## Ni11O13Zn2 (#71)
r2SCAN+U results
remark: without scattering by spins
directionally averaged isotopically pure lattice thermal conductivity κ_lat at 300 K from the Boltzmann transport equation with r²SCAN+U: 23.95 W/m·K